{"formula": "triclinic C3BiH9", "sg": "P-1", "xc": "r2SCAN+rVV10", "electron effective mass me* at 15° to [1−10] [m_e]": 0.49, "electron effective mass me* at 23° to [111] [m_e]": 0.72, "electron effective mass me* at 9° to [11−1] [m_e]": 2.5}
{"formula": "tetragonal NbNi15Si4 (niobium nickel silicide)", "sg": "P4/mmm", "xc": "DFT-r2SCAN", "Vzz(Nb) [×10²¹ V/m²]": 2.64, "EFG asymmetry (Nb)": 0.00, "magnitude of the Nb quadrupole coupling constant [MHz]": 20.4, "highest pure quadrupole resonance frequency of niobium [MHz]": 3.41}
{"formula": "monoclinic Ni3PtSi4 (nickel platinum silicide)", "sg": "P21/m", "xc": "DFT-r2SCAN", "abs. cross section per particle volume (small sphere in water, 400–700 nm) [μm²/μm³]": 13, "abs. cross section per particle volume (small sphere in water, 700–1350 nm) [μm²/μm³]": 7.3}
{"formula": "monoclinic MgZnTe2 (magnesium zinc telluride)", "sg": "Cm", "xc": "r2SCAN+rVV10", "bandgap pressure coefficient αP [meV/GPa]": 78.5, "calculated V(dE_g/dV) [eV]": -3.47, "calculated volume deformation potential of the minimum direct band gap [eV]": -3.47, "inverse volume compressibility [GPa]": 44.3}
{"formula": "monoclinic Ba7In2Se6F8", "sg": "C2/m", "xc": "r2SCAN shifted to the HSE06 gap", "calculated blueshift of the absorption onset from the bandgap [eV]": 0.05, "direct-transition absorption onset at α = 10 × 10⁴ cm⁻¹ [eV]": 3.82, "optical absorption coefficient for vertical transitions at a wavelength of 589 nm [per μm]": 0.00, "ideal solar cell efficiency for a 0.5 μm thick absorber with direct absorption only [%]": 16.7}
{"formula": "monoclinic V2Pd6Pt intermetallic", "sg": "C2/m", "xc": "DFT-r2SCAN", "Drude plasma frequency [eV]": 2.61, "√⟨v_F²⟩ [×10⁵ m/s]": 2.10, "ρλ [×10⁻¹⁶ Ω m²]": 16.8, "lowest plasma frequency ωp [eV]": 2.40, "maximum plasma frequency [eV]": 2.77, "ρ × λ (best axis) [×10⁻¹⁶ Ω m²]": 15.2}
{"formula": "orthorhombic Sc2HfNi4Si4 (scandium hafnium nickel silicide)", "sg": "Immm", "xc": "DFT-r2SCAN", "3d-projected local density of states at the Fermi level per eV per scandium atom": 0.55, "5d-projected local density of states at the Fermi level per eV per hafnium atom": 0.94, "3d-projected local density of states at the Fermi level per eV per nickel atom": 0.69, "3p-projected local density of states at the Fermi level per eV per silicon atom": 0.30}
{"formula": "triclinic TlBaFe2Br8 (thallium barium iron bromide)", "sg": "P1", "xc": "r2SCAN+U+rVV10", "E_above_hull [meV/atom]": 59, "density ρ [g/cc]": 4.36, "spin-orbit-corrected formation energy per atom [eV/atom]": -1.162}
{"formula": "monoclinic Tc3Se4I", "sg": "P21/c", "xc": "DFT-HSE06", "calculated energy gap [eV]": 1.45}
{"formula": "cubic Rb3BiO3 (rubidium bismuth oxide)", "sg": "P213", "xc": "r2SCAN shifted to the HSE06 gap", "static index of refraction (electronic only)": 1.81, "clamped-ion dielectric permittivity ε(∞)": 3.26, "refractive index at 589 nm": 1.86, "Abbe number (νd)": 20, "direct-transition absorption onset at α = 1 × 10⁴ cm⁻¹ [eV]": 4.31, "calculated blueshift of the absorption onset from the bandgap [eV]": 0.00}
{"formula": "NiMn5S8", "sg": "F-43m", "xc": "DFT-r2SCAN", "shear modulus [GPa]": 26.7, "elastic modulus (E) [GPa]": 71.6, "ν": 0.34, "density ρ [g/cc]": 3.94, "inverse volume compressibility [GPa]": 73.8, "universal anisotropic index": 1.2}
{"formula": "monoclinic Tl3YNp2Se6 (thallium yttrium neptunium selenide)", "sg": "C2/m", "xc": "r2SCAN+rVV10", "hole effective mass along b [m_e]": 0.66, "m*h,a [m_e]": 0.68, "hole effective mass perpendicular to the ab plane [m_e]": 14}
{"formula": "monoclinic SrLaBr5 (strontium lanthanum bromide)", "sg": "P21/m", "xc": "r2SCAN+rVV10 shifted to the HSE06 gap", "direct-transition absorption onset at α = 1 × 10⁴ cm⁻¹ [eV]": 4.40, "calculated blueshift of the absorption onset from the bandgap [eV]": 0.32, "direct-transition absorption onset at α = 10 × 10⁴ cm⁻¹ [eV]": 4.97, "optical absorption coefficient for vertical transitions at a wavelength of 589 nm [per μm]": 0.00, "ideal solar cell efficiency for a 0.5 μm thick absorber with direct absorption only [%]": 0.0}
{"formula": "post-perovskite CaIrO3", "xc": "DFT-r2SCAN", "Drude plasma frequency [eV]": 1.52, "√⟨v_F²⟩ [×10⁵ m/s]": 2.08, "ρλ [×10⁻¹⁶ Ω m²]": 44.5, "lowest plasma frequency ωp [eV]": 0.14, "maximum plasma frequency [eV]": 2.54, "ρ × λ (best axis) [×10⁻¹⁶ Ω m²]": 16.0}
{"formula": "Sr3Mg2Au3In", "sg": "Amm2", "xc": "DFT-r2SCAN", "Vzz(Mg) [×10²¹ V/m²]": 0.79, "EFG asymmetry (Mg)": 0.56, "magnitude of the Mg quadrupole coupling constant [MHz]": 3.78, "highest pure quadrupole resonance frequency of magnesium [MHz]": 1.08, "Vzz(In) [×10²¹ V/m²]": 3.21, "EFG asymmetry (In)": 0.14}
{"formula": "Mg3MnN3", "sg": "Cmcm", "xc": "DFT-r2SCAN", "volume per atom [Å3/atom]": 11.5}
{"formula": "orthorhombic BaPb intermetallic", "sg": "Cmcm", "xc": "DFT-r2SCAN", "⟨q_Bader⟩(Ba) [e]": 1.18, "⟨q_Bader⟩(Pb) [e]": -1.18}
{"formula": "triclinic C14H26CoO6", "sg": "P-1", "xc": "r2SCAN+rVV10", "Weiss temperature θW [K]": -0.69}
{"formula": "tetragonal Pd2RhSn intermetallic", "sg": "P4/mmm", "xc": "DFT-r2SCAN", "interband part of Im ε(ω) at a photon energy of 0.5 eV": 20, "interband part of Im ε(ω) at a photon energy of 0.75 eV": 32, "interband part of Im ε(ω) at a photon energy of 1 eV": 41, "interband part of Im ε(ω) at a photon energy of 1.25 eV": 38, "interband part of Im ε(ω) at a photon energy of 1.5 eV": 33, "interband part of Im ε(ω) at a photon energy of 2 eV": 26}
{"formula": "monoclinic RbInCr2O8 (rubidium indium chromium oxide)", "sg": "C2/m", "xc": "DFT-HSE06", "calculated direct band gap [eV]": 4.09, "bandgap calculated with spin–orbit coupling (SOC) [eV]": 3.93}
{"formula": "Ba2SeF2", "sg": "I4/mmm", "xc": "r2SCAN+rVV10 shifted to the HSE06 gap", "refractive index perpendicular to the c axis at 589 nm": 2.04, "refractive index along the c axis at 589 nm": 1.98}
{"formula": "Sc3Hf2TiN6", "sg": "C2/m", "xc": "DFT-r2SCAN", "position of the reflectivity dip [nm]": 500, "reflectance at the local minimum of the reflection spectrum [%]": 5}
{"formula": "Zr2Ta2Ru", "sg": "I4/mmm", "xc": "DFT-r2SCAN", "N(EF) [per eV per atom]": 0.97}
{"formula": "tetragonal Ni3S2 (nickel sulfide)", "sg": "P-421m", "xc": "DFT-r2SCAN", "magnetic moment [Bohr magnetons per atom]": 0.06}
{"formula": "tetragonal YRhGa4Al intermetallic", "sg": "P4/mmm", "xc": "DFT-r2SCAN", "interband part of Im ε(ω) at a photon energy of 0.5 eV": 38, "interband part of Im ε(ω) at a photon energy of 0.75 eV": 33, "interband part of Im ε(ω) at a photon energy of 1 eV": 28, "interband part of Im ε(ω) at a photon energy of 1.25 eV": 24, "interband part of Im ε(ω) at a photon energy of 1.5 eV": 25, "interband part of Im ε(ω) at a photon energy of 2 eV": 22}
{"formula": "LiEuSiO4", "sg": "P21/c", "xc": "DFT-r2SCAN", "formation energy [eV/atom]": -3.00}
{"formula": "monoclinic Pb3Te2I2", "sg": "C2/m", "xc": "r2SCAN+rVV10", "first-neighbor distance r(Pb–Te) [Å]": 3.09, "first-neighbor distance r(Pb–I) [Å]": 3.23}
{"formula": "orthorhombic TaFeSi (tantalum iron silicide)", "sg": "Pnma", "xc": "DFT-r2SCAN", "log-log slope of magnetic moment versus volume": 2.14, "inverse volume compressibility [GPa]": 195}
{"formula": "orthorhombic Ti5NbCo6 intermetallic", "sg": "Immm", "xc": "DFT-r2SCAN", "Ti 3d PDOS per atom integrated over occupied states": 2.9, "occupied Ti 3d band centre relative to EF [eV]": -2.28, "Nb 4d PDOS per atom integrated over occupied states": 4.5, "occupied Nb 4d band centre relative to EF [eV]": -2.57, "Co 3d PDOS per atom integrated over occupied states": 7.8, "occupied Co 3d band centre relative to EF [eV]": -2.62}
{"formula": "triclinic C13H14ClN5", "sg": "P-1", "xc": "r2SCAN+rVV10", "volume per atom [Å3/atom]": 8.9}
{"formula": "trigonal BaSi4O9", "sg": "P321", "xc": "DFT-r2SCAN", "ratio of bulk modulus to shear modulus": 1.63, "longitudinal elastic wave velocity (vl) [km/s]": 7.45, "sound velocity vT (shear mode) [km/s]": 4.33, "mean sound speed [km/s]": 4.80, "θD [K]": 629, "minimum lattice thermal conductivity κ_min [W/(m K)]": 1.7}
{"formula": "tetragonal Rh2MnSi (rhodium manganese silicide)", "sg": "P4/mmm", "xc": "DFT-r2SCAN", "resistivity–mean free path product along the worst axis [×10⁻¹⁶ Ω m²]": 29.0, "current spin polarisation P [%]": 81}